Relaxed structures from a DFT study of NH2NH adsorbed on Mo(110) precovered with 2.3 (EtCp) per nm²

They can include metastable forms and reference structures, such as a clean host or a free molecule. Learned potentials proposed many of the starting structures, and made any amorphous part.

A slab (C28H39Mo100N2), relaxed in rev-vdW-DF2 with the first 50 atoms held:
169
Lattice="13.6343 0 0 -4.5448 12.8545 0 0 0 25" pbc="T T F"
Mo 0 0 6
Mo 2.727 0 6
Mo 5.454 0 6
Mo 8.181 0 6
Mo 10.907 0 6
Mo -0.909 2.571 6
Mo 1.818 2.571 6
Mo 4.545 2.571 6
Mo 7.272 2.571 6
Mo 9.998 2.571 6
Mo -1.818 5.142 6
Mo 0.909 5.142 6
Mo 3.636 5.142 6
Mo 6.363 5.142 6
Mo 9.089 5.142 6
Mo -2.727 7.713 6
Mo 0 7.713 6
Mo 2.727 7.713 6
Mo 5.454 7.713 6
Mo 8.181 7.713 6
Mo -3.636 10.284 6
Mo -0.909 10.284 6
Mo 1.818 10.284 6
Mo 4.545 10.284 6
Mo 7.272 10.284 6
Mo 0.909 1.286 8.226
Mo 3.636 1.286 8.226
Mo 6.363 1.286 8.226
Mo 9.089 1.286 8.226
Mo 11.816 1.286 8.226
Mo 0 3.856 8.226
Mo 2.727 3.856 8.226
Mo 5.454 3.856 8.226
Mo 8.181 3.856 8.226
Mo 10.907 3.856 8.226
Mo -0.909 6.427 8.226
Mo 1.818 6.427 8.226
Mo 4.545 6.427 8.226
Mo 7.272 6.427 8.226
Mo 9.999 6.427 8.226
Mo -1.818 8.998 8.226
Mo 0.909 8.998 8.226
Mo 3.636 8.998 8.226
Mo 6.363 8.998 8.226
Mo 9.089 8.998 8.226
Mo -2.727 11.569 8.226
Mo 0 11.569 8.226
Mo 2.727 11.569 8.226
Mo 5.454 11.569 8.226
Mo 8.181 11.569 8.226
Mo 10.9 0.001 10.449
Mo 1.819 2.562 10.421
Mo 7.296 2.587 10.425
Mo 11.807 5.127 10.436
Mo 0.008 7.731 10.446
Mo 2.741 7.707 10.443
Mo 5.43 7.724 10.428
Mo 1.825 10.277 10.436
Mo 7.261 10.29 10.404
Mo 0.91 12.837 10.444
Mo 9.087 12.831 10.44
Mo 2.708 0.012 10.474
Mo 8.175 0.021 10.463
Mo -0.884 2.547 10.486
Mo 4.538 2.57 10.469
Mo 10.028 2.554 10.469
Mo 0.893 5.136 10.466
Mo 3.617 5.143 10.465
Mo 9.085 5.145 10.454
Mo 6.337 5.165 10.463
Mo -2.713 7.695 10.464
Mo 8.165 7.723 10.464
Mo -3.62 10.258 10.453
Mo -0.923 10.297 10.463
Mo 4.54 10.302 10.484
Mo 0.006 3.838 12.546
Mo 9.111 1.239 12.64
Mo 3.672 1.299 12.576
Mo 10.895 3.819 12.553
Mo 2.709 3.901 12.595
Mo 5.52 3.888 12.613
Mo 8.162 3.888 12.563
Mo 7.283 6.435 12.602
Mo 9.955 6.42 12.577
Mo 0.868 8.957 12.6
Mo 6.44 9.032 12.648
Mo 9.137 8.967 12.572
Mo 5.445 11.556 12.593
Mo 8.214 11.579 12.561
Mo 0.035 11.65 12.616
Mo 11.827 1.218 12.721
Mo 0.949 1.309 12.749
Mo 6.379 1.4 12.677
Mo -0.974 6.368 12.705
Mo 1.724 6.478 12.663
Mo -1.782 9.013 12.712
Mo 3.63 9.024 12.73
Mo -2.741 11.562 12.704
Mo 2.689 11.552 12.728
Mo 4.519 6.461 12.755
N 4.71 4.876 14.294
C 5.193 0.424 14.521
C 5.853 7.547 14.536
C 5.246 9.83 14.524
C 7.542 0.574 14.566
C 0.956 7.802 14.62
C -0.296 8.65 14.621
C 9.272 11.773 14.61
C 1.222 11.862 14.614
C 8.036 12.635 14.621
C 13.056 1.183 14.724
N 3.44 4.325 14.71
C 0.489 6.393 14.683
C -1.434 7.7 14.741
C 4.341 7.653 14.702
C -3.206 12.699 14.722
C 6.313 1.376 14.801
C 6.411 8.924 14.756
C 4.002 9.087 14.827
C 2.687 11.994 14.807
H 8.509 0.968 14.942
C 0.867 1.214 14.947
C -0.95 6.345 14.93
H 5.329 10.875 14.89
H 4.248 0.652 15.043
H 5.293 5.083 15.122
H 1.085 5.599 15.147
H 6.399 6.75 15.074
H 12.435 1.964 15.181
H 7.439 3.972 15.185
H 10.02 5.4 15.199
H -2.391 8.005 15.171
H 9.196 8.598 15.169
H 9.276 10.858 15.204
H 0.714 11.101 15.217
H 7.184 12.318 15.232
H -2.271 12.378 15.197
H 3.585 3.483 15.282
H 2.912 5.009 15.273
H 1.772 8.116 15.275
H -0.301 9.535 15.266
H -1.316 4.295 15.426
H 3.808 6.984 15.387
H 3.28 9.44 15.566
H 3.216 11.431 15.581
H 1.239 3.162 15.772
C -1.533 5.295 15.849
H 2.578 2.002 15.944
C 1.479 2.106 15.994
C 6.243 2.323 15.976
H 5.277 2.857 15.954
C 7.264 9.201 15.97
H 7.482 10.281 16.008
C 7.386 3.327 16.086
C 10.612 5.421 16.135
H 8.364 7.32 16.061
C 8.554 8.403 16.052
H 8.36 2.825 16.182
H 10.387 6.356 16.667
H 10.263 4.584 16.759
H -0.982 5.349 16.811
H 6.221 1.71 16.902
H 6.652 8.989 16.873
H 7.259 3.978 16.966
H 9.129 8.658 16.957
C 1.009 1.751 17.412
H -0.079 1.88 17.507
H 1.246 0.703 17.651
H 1.494 2.392 18.165

A slab (C28H39Mo100N2), relaxed in rev-vdW-DF2 with the first 50 atoms held:
169
Lattice="13.6343 0 0 -4.5448 12.8545 0 0 0 25" pbc="T T F"
Mo 0 0 6
Mo 2.727 0 6
Mo 5.454 0 6
Mo 8.181 0 6
Mo 10.907 0 6
Mo -0.909 2.571 6
Mo 1.818 2.571 6
Mo 4.545 2.571 6
Mo 7.272 2.571 6
Mo 9.998 2.571 6
Mo -1.818 5.142 6
Mo 0.909 5.142 6
Mo 3.636 5.142 6
Mo 6.363 5.142 6
Mo 9.089 5.142 6
Mo -2.727 7.713 6
Mo 0 7.713 6
Mo 2.727 7.713 6
Mo 5.454 7.713 6
Mo 8.181 7.713 6
Mo -3.636 10.284 6
Mo -0.909 10.284 6
Mo 1.818 10.284 6
Mo 4.545 10.284 6
Mo 7.272 10.284 6
Mo 0.909 1.286 8.226
Mo 3.636 1.286 8.226
Mo 6.363 1.286 8.226
Mo 9.089 1.286 8.226
Mo 11.816 1.286 8.226
Mo 0 3.856 8.226
Mo 2.727 3.856 8.226
Mo 5.454 3.856 8.226
Mo 8.181 3.856 8.226
Mo 10.907 3.856 8.226
Mo -0.909 6.427 8.226
Mo 1.818 6.427 8.226
Mo 4.545 6.427 8.226
Mo 7.272 6.427 8.226
Mo 9.999 6.427 8.226
Mo -1.818 8.998 8.226
Mo 0.909 8.998 8.226
Mo 3.636 8.998 8.226
Mo 6.363 8.998 8.226
Mo 9.089 8.998 8.226
Mo -2.727 11.569 8.226
Mo 0 11.569 8.226
Mo 2.727 11.569 8.226
Mo 5.454 11.569 8.226
Mo 8.181 11.569 8.226
Mo 8.192 0.005 10.448
Mo 7.275 2.586 10.431
Mo 12.709 2.567 10.437
Mo 0.915 5.167 10.443
Mo 2.753 7.712 10.429
Mo 8.176 7.707 10.398
Mo -0.938 10.282 10.449
Mo 4.53 10.301 10.415
Mo 9.989 10.259 10.436
Mo -1.8 12.851 10.449
Mo 10.916 0.008 10.454
Mo 1.799 2.579 10.476
Mo 4.537 2.561 10.46
Mo 9.973 2.585 10.471
Mo -1.793 5.127 10.456
Mo 3.638 5.128 10.457
Mo 6.354 5.116 10.45
Mo 9.086 5.159 10.465
Mo -2.711 7.69 10.468
Mo -0.002 7.734 10.469
Mo 5.448 7.717 10.471
Mo 1.81 10.258 10.455
Mo 7.255 10.296 10.455
Mo -4.532 12.847 10.467
Mo 0.92 12.849 10.476
Mo 0.897 1.279 12.55
Mo 10.056 6.403 12.54
Mo 0.858 9.04 12.541
Mo 6.368 9.019 12.512
Mo 3.568 1.29 12.616
Mo 6.422 1.252 12.617
Mo 9.044 1.318 12.572
Mo 11.81 1.284 12.563
Mo 10.867 3.845 12.553
Mo 1.824 6.402 12.598
Mo 7.299 6.496 12.642
Mo 9.125 9.021 12.588
Mo 0.057 11.61 12.609
Mo -0.019 3.831 12.723
Mo 2.704 3.843 12.673
Mo 5.501 3.886 12.654
Mo -0.854 6.428 12.708
Mo 4.578 6.391 12.657
Mo -1.855 9.021 12.716
Mo 3.631 9.011 12.697
Mo 2.766 11.54 12.661
Mo 8.181 11.546 12.662
Mo -2.745 11.59 12.677
Mo 5.453 11.585 12.721
Mo 8.135 3.876 12.752
N 4.39 0.172 14.275
C 5.427 5.056 14.65
C 0.662 6.193 14.644
C 5.297 9.733 14.605
N 5.639 0.773 14.694
C 1.473 3.95 14.724
C 6.712 4.246 14.718
C -0.47 5.23 14.733
C 7.812 5.268 14.654
C 1.916 5.366 14.652
C 5.816 6.479 14.71
C 10.272 9.254 14.675
C 8.969 10.021 14.653
C -2.294 10.296 14.731
C 9.314 11.456 14.729
C 3.929 9.236 14.839
C 3.064 10.415 14.816
C 5.346 11.188 14.848
C 3.94 11.614 14.774
C 0.035 3.877 14.934
C 7.247 6.591 14.854
H 6.162 9.115 14.896
C -2.893 11.609 14.9
H 2.111 3.156 15.135
H 8.802 5.043 15.07
H 5.158 7.237 15.13
H 8.627 12.211 15.134
H -0.746 12.846 15.097
H -1.438 5.505 15.166
H 0.643 7.106 15.25
H -1.318 10.074 15.177
H 3.648 12.564 15.231
H 6.196 0.122 15.267
H 5.445 1.61 15.252
H 4.61 4.719 15.299
H 2.745 5.702 15.284
H 9.815 7.214 15.293
H 8.141 9.649 15.265
H 1.038 11.093 15.275
H 7.752 7.414 15.356
H 1.302 9.373 15.425
H -2.154 7.717 15.533
H 3.687 8.394 15.496
H 6.066 11.662 15.517
H -2.461 12.433 15.47
H -0.218 1.857 15.592
H 11.927 2.801 15.572
C 10.436 8.068 15.621
C 1.78 10.354 15.62
H 7.454 2.448 15.722
C -0.632 2.856 15.821
C 6.8 3.314 15.932
H 5.782 2.938 16.144
C 10.134 8.404 17.087
C 2.027 10.518 17.128
C 7.27 4.015 17.215
H 8.324 4.319 17.15
H 9.079 8.684 17.228
C -0.448 3.172 17.313
H 6.671 4.917 17.413
H -2.883 9.25 17.427
H 2.471 11.501 17.353
H 2.722 9.751 17.5
H 0.62 3.202 17.58
H -0.883 4.152 17.562
H 10.345 7.542 17.739
H 1.085 10.432 17.691
H 12.698 2.413 17.941
H 7.17 3.341 18.079

A slab (C28H39Mo100N2), relaxed in rev-vdW-DF2 with the first 50 atoms held:
169
Lattice="13.6343 0 0 -4.5448 12.8545 0 0 0 25" pbc="T T F"
Mo 0 0 6
Mo 2.727 0 6
Mo 5.454 0 6
Mo 8.181 0 6
Mo 10.907 0 6
Mo -0.909 2.571 6
Mo 1.818 2.571 6
Mo 4.545 2.571 6
Mo 7.272 2.571 6
Mo 9.998 2.571 6
Mo -1.818 5.142 6
Mo 0.909 5.142 6
Mo 3.636 5.142 6
Mo 6.363 5.142 6
Mo 9.089 5.142 6
Mo -2.727 7.713 6
Mo 0 7.713 6
Mo 2.727 7.713 6
Mo 5.454 7.713 6
Mo 8.181 7.713 6
Mo -3.636 10.284 6
Mo -0.909 10.284 6
Mo 1.818 10.284 6
Mo 4.545 10.284 6
Mo 7.272 10.284 6
Mo 0.909 1.286 8.226
Mo 3.636 1.286 8.226
Mo 6.363 1.286 8.226
Mo 9.089 1.286 8.226
Mo 11.816 1.286 8.226
Mo 0 3.856 8.226
Mo 2.727 3.856 8.226
Mo 5.454 3.856 8.226
Mo 8.181 3.856 8.226
Mo 10.907 3.856 8.226
Mo -0.909 6.427 8.226
Mo 1.818 6.427 8.226
Mo 4.545 6.427 8.226
Mo 7.272 6.427 8.226
Mo 9.999 6.427 8.226
Mo -1.818 8.998 8.226
Mo 0.909 8.998 8.226
Mo 3.636 8.998 8.226
Mo 6.363 8.998 8.226
Mo 9.089 8.998 8.226
Mo -2.727 11.569 8.226
Mo 0 11.569 8.226
Mo 2.727 11.569 8.226
Mo 5.454 11.569 8.226
Mo 8.181 11.569 8.226
Mo 10.9 0 10.45
Mo 1.819 2.562 10.421
Mo 7.295 2.586 10.425
Mo 11.806 5.127 10.434
Mo 0.009 7.731 10.445
Mo 2.741 7.705 10.446
Mo 5.43 7.724 10.43
Mo 1.826 10.277 10.438
Mo 7.261 10.29 10.404
Mo 0.911 12.836 10.445
Mo 9.087 12.831 10.44
Mo 2.708 0.013 10.475
Mo 8.175 0.021 10.464
Mo -0.885 2.547 10.487
Mo 4.538 2.569 10.469
Mo 10.028 2.555 10.471
Mo 0.892 5.135 10.465
Mo 3.617 5.143 10.465
Mo 9.085 5.145 10.452
Mo 6.337 5.164 10.464
Mo -2.713 7.7 10.456
Mo 8.163 7.723 10.462
Mo -3.62 10.26 10.452
Mo -0.919 10.299 10.463
Mo 4.539 10.3 10.487
Mo 0.004 3.84 12.544
Mo 9.111 1.239 12.641
Mo 3.672 1.298 12.577
Mo 10.892 3.825 12.558
Mo 2.708 3.903 12.593
Mo 5.519 3.885 12.615
Mo 8.162 3.89 12.564
Mo 7.283 6.432 12.605
Mo 9.952 6.421 12.562
Mo 0.874 8.952 12.606
Mo 6.441 9.035 12.647
Mo 9.133 8.967 12.569
Mo 5.447 11.554 12.596
Mo 8.216 11.58 12.562
Mo 0.039 11.653 12.617
Mo 11.825 1.219 12.718
Mo 0.948 1.312 12.749
Mo 6.38 1.4 12.679
Mo -0.984 6.376 12.692
Mo 1.719 6.476 12.665
Mo -1.781 9.021 12.704
Mo 3.628 9.015 12.735
Mo -2.743 11.566 12.706
Mo 2.692 11.551 12.729
Mo 4.521 6.459 12.753
N 4.705 4.874 14.293
C 5.196 0.424 14.523
C 5.86 7.531 14.532
C 5.272 9.819 14.549
C 7.545 0.578 14.568
C 0.945 7.751 14.628
C -0.272 8.651 14.619
C 9.274 11.779 14.611
C 1.227 11.864 14.615
C 8.034 12.634 14.621
C 13.047 1.184 14.722
N 3.43 4.334 14.709
C 0.421 6.362 14.707
C 4.348 7.649 14.7
C -1.447 7.747 14.708
C -3.208 12.71 14.725
C 6.315 1.378 14.803
C 6.43 8.902 14.76
C 4.019 9.083 14.833
C 2.693 11.997 14.808
H 8.512 0.975 14.943
C 0.858 1.222 14.947
C -1.022 6.373 14.905
H 5.361 10.861 14.92
H 4.25 0.651 15.045
H 5.286 5.081 15.122
H 6.398 6.729 15.071
H -2.394 8.077 15.144
H 9.243 8.618 15.101
H 12.423 1.964 15.175
H 7.436 3.976 15.194
H 0.988 5.54 15.157
H 9.281 10.865 15.208
H 0.721 11.103 15.22
H 7.184 12.313 15.232
H -2.273 12.393 15.204
H 3.567 3.495 15.288
H 2.902 5.026 15.264
H 1.772 8.04 15.281
H -0.251 9.529 15.274
H 3.811 6.979 15.383
H -1.442 4.355 15.491
H 10.797 5.428 15.541
H 3.292 9.433 15.57
H 3.223 11.435 15.581
H 1.222 3.178 15.757
C -1.756 5.379 15.768
H 2.56 2.02 15.951
C 1.461 2.124 15.992
C 6.239 2.324 15.979
H 5.271 2.854 15.954
H 8.465 7.277 15.951
C 8.622 8.367 15.987
C 7.314 9.145 15.961
H 7.521 10.225 16.031
C 7.378 3.334 16.095
H 8.354 2.836 16.202
H 6.216 1.709 16.904
H 9.211 8.601 16.889
H 6.728 8.894 16.871
H 7.24 3.986 16.973
C -1.518 5.617 17.266
C 0.981 1.784 17.411
H -0.108 1.911 17.497
H -0.449 5.531 17.515
H -1.852 6.623 17.561
H 1.219 0.74 17.664
H 11.566 4.882 17.873
H 1.459 2.436 18.159

A slab (C28H39Mo100N2), relaxed in rev-vdW-DF2 with the first 50 atoms held:
169
Lattice="13.6343 0 0 -4.5448 12.8545 0 0 0 25" pbc="T T F"
Mo 0 0 6
Mo 2.727 0 6
Mo 5.454 0 6
Mo 8.181 0 6
Mo 10.907 0 6
Mo -0.909 2.571 6
Mo 1.818 2.571 6
Mo 4.545 2.571 6
Mo 7.272 2.571 6
Mo 9.998 2.571 6
Mo -1.818 5.142 6
Mo 0.909 5.142 6
Mo 3.636 5.142 6
Mo 6.363 5.142 6
Mo 9.089 5.142 6
Mo -2.727 7.713 6
Mo 0 7.713 6
Mo 2.727 7.713 6
Mo 5.454 7.713 6
Mo 8.181 7.713 6
Mo -3.636 10.284 6
Mo -0.909 10.284 6
Mo 1.818 10.284 6
Mo 4.545 10.284 6
Mo 7.272 10.284 6
Mo 0.909 1.286 8.226
Mo 3.636 1.286 8.226
Mo 6.363 1.286 8.226
Mo 9.089 1.286 8.226
Mo 11.816 1.286 8.226
Mo 0 3.856 8.226
Mo 2.727 3.856 8.226
Mo 5.454 3.856 8.226
Mo 8.181 3.856 8.226
Mo 10.907 3.856 8.226
Mo -0.909 6.427 8.226
Mo 1.818 6.427 8.226
Mo 4.545 6.427 8.226
Mo 7.272 6.427 8.226
Mo 9.999 6.427 8.226
Mo -1.818 8.998 8.226
Mo 0.909 8.998 8.226
Mo 3.636 8.998 8.226
Mo 6.363 8.998 8.226
Mo 9.089 8.998 8.226
Mo -2.727 11.569 8.226
Mo 0 11.569 8.226
Mo 2.727 11.569 8.226
Mo 5.454 11.569 8.226
Mo 8.181 11.569 8.226
Mo -0.907 2.565 10.403
Mo 1.813 2.561 10.439
Mo 10.016 2.563 10.443
Mo 0.889 5.131 10.441
Mo 6.355 5.129 10.428
Mo 2.734 7.722 10.413
Mo -0.921 10.294 10.429
Mo 1.801 10.288 10.439
Mo 7.264 10.28 10.437
Mo 6.359 12.839 10.449
Mo 0.016 0.006 10.471
Mo 2.756 0.003 10.461
Mo 5.466 0.003 10.466
Mo 8.183 -0.001 10.499
Mo 4.528 2.58 10.462
Mo 7.289 2.56 10.463
Mo 11.791 5.147 10.46
Mo 3.612 5.158 10.47
Mo 9.073 5.151 10.455
Mo -2.713 7.708 10.468
Mo -0.003 7.708 10.481
Mo 5.469 7.695 10.464
Mo 8.198 7.726 10.452
Mo -3.633 10.296 10.455
Mo 4.547 10.272 10.454
Mo 5.456 3.85 12.549
Mo 8.197 3.832 12.539
Mo 4.526 6.433 12.536
Mo 0.97 8.998 12.543
Mo 0.913 1.252 12.574
Mo 3.619 1.306 12.602
Mo 6.343 1.353 12.629
Mo 11.804 1.383 12.634
Mo 0.003 3.899 12.57
Mo 10.855 3.876 12.564
Mo 9.062 8.936 12.605
Mo 3.662 9.047 12.552
Mo 9.06 1.225 12.707
Mo 2.67 3.829 12.687
Mo -0.9 6.371 12.719
Mo 7.237 6.359 12.694
Mo 9.987 6.44 12.711
Mo 1.855 6.474 12.704
Mo -1.777 9.025 12.684
Mo 6.402 8.953 12.67
Mo -2.692 11.548 12.714
Mo 2.783 11.542 12.65
Mo 0.01 11.579 12.712
Mo 5.553 11.596 12.656
Mo 8.224 11.575 12.708
N 7.565 0.962 14.335
C 12.949 0.517 14.503
C -0.113 9.732 14.53
C 10.602 0.243 14.571
C 1.094 4.058 14.617
C -0.094 4.99 14.62
C 9.148 7.751 14.632
C 7.923 8.629 14.632
C 6.715 11.73 14.649
C 2.29 4.921 14.719
C 0.46 6.366 14.733
C 8.651 6.356 14.72
C 6.76 7.712 14.714
N 2.911 12.417 14.726
C 11.688 1.268 14.752
C -1.453 9.166 14.798
H 0.794 9.156 14.81
C -2.338 10.335 14.777
C -0.116 11.184 14.834
C 8.179 11.933 14.799
H 0.255 0.983 14.862
H 3.131 1.642 14.896
C 1.906 6.311 14.923
C 7.21 6.344 14.914
C -1.537 11.567 14.886
H 10.505 3.846 15.104
H 5.795 8.03 15.125
H 9.743 0.437 15.226
H 7.509 1.573 15.163
H 1.043 3.149 15.225
H 3.232 4.559 15.154
H -0.954 4.721 15.239
H 9.254 5.552 15.152
H -0.109 7.159 15.222
H -3.332 10.283 15.223
H 6.254 10.935 15.246
H 9.98 8.051 15.274
H 7.94 9.511 15.276
H 3.726 12.106 15.273
H 2.054 12.266 15.272
H 6.89 4.323 15.536
H 5.425 5.296 15.477
H -1.637 8.321 15.468
H 3.766 7.073 15.639
H 2.483 8.273 15.621
H 8.75 11.421 15.58
H 0.536 11.572 15.629
C 3.367 1.082 15.834
C 6.492 5.329 15.764
C 2.69 7.212 15.846
H -3.025 12.814 15.839
H 4.457 0.937 15.865
C 11.651 2.197 15.943
C -1.944 12.623 15.894
H 9.511 2.668 15.977
H 12.601 2.755 15.977
C 10.488 3.179 15.99
H 3.086 1.751 16.664
H 11.635 1.574 16.863
H 10.532 3.81 16.892
H -1.778 12.168 16.894
C 6.621 5.627 17.265
C 2.404 6.918 17.326
H 6.193 6.611 17.509
H 7.678 5.634 17.574
H 2.64 5.87 17.57
H 1.343 7.087 17.562
H 6.094 4.868 17.864
H 3.007 7.565 17.982
